First-principles data

Formula	Space group	Functional	Volume per atom [Å^3/atom]
trigonal V2UO6	P-31m, no. 162	DFT-r2SCAN	11.5
triclinic BaSi7P10	P1, no. 1	DFT-r2SCAN	20.7